First-principles data

We ran PBEsol on ZrWN [P31m] and found that its resistivity at 300 K is 32.5 μΩ cm. When LiAg3O2 [Amm2, #38] is calculated with HISS, the mean electron mass is 0.54 electron masses. We ran HSE06 on Ta2NbRh9 [P-3m1, #164] and found that its energy of formation is -0.78 eV per atom. When K2PtSe2 [Immm, #71] (+0.75% [100]/[010] shear strain) is calculated with HLE16, the mean electronic relative permittivity is 5.034 and the long-wavelength refractive index (mean over directions) is 2.244. We ran HISS on Zn3Al [C2/m, #12] (-2% biaxial strain parallel to (010)) and found that its calculated band gap is 0.00 eV. We ran r²SCAN on BeZn3Te4 [P-43m, #215] (remark: without LO-TO splitting) and found that its top optical phonon is 410 cm⁻¹. We ran LDA on In3AlNSb3 [Cm, #8] and found that its density of states within about 0.2 eV of the Fermi level is 0.331 states/eV per atom. When Sr2TeH2 [I4/mmm, #139] is calculated with r²SCAN, the volume is 22.7 Å³ per atom. When La2PdSi [Amm2, #38] is calculated with PBEsol, the bulk modulus is 64 GPa. When ordered AlAs0.5Sb0.5 [R3m, #160] is calculated with LDA (remark: without LO-TO splitting), the top optical phonon is 361 cm⁻¹. We ran HSE06 on ZrNb2Al [P4/mmm] and found that its elastic constant C33 is 219.0 GPa, its elastic constant C44 is 66.63 GPa, its Poisson's ratio (Hill average) is 0.280, its longitudinal speed of sound in a polycrystal is 5.640 km/s, its transverse speed of sound in a polycrystal is 3.116 km/s and its elastic Debye temperature is 389.7 K. When YCu4Zn2 [I4/mmm, #139] (+2.25% (001) biaxial strain, out-of-plane dimension fixed) is calculated with PBEsol (remark: doubtful: two programs disagree under PBEsol), the energy relative to the unstrained cell is 11.78 meV/atom. When CsYTeSe [R3m] is calculated with r²SCAN (remark: without LO-TO splitting), the top optical phonon is 192 cm⁻¹. We ran HSE06 on RbLiTeBr6 [P312] (on the lattice of RbLiTeCl6) and found that its calculated band gap is 3.22 eV. We ran HSE06 on MnCr2Se4 [P-1, #2] (-1% biaxial strain parallel to (001)) and found that its calculated band gap is 1.12 eV. When YbNi2Si2 [I4/mmm, #139] (+0.75% biaxial strain parallel to (100)) is calculated with MACE-MPA-0 (machine-learned potential), the volume is 15.4 Å³ per atom.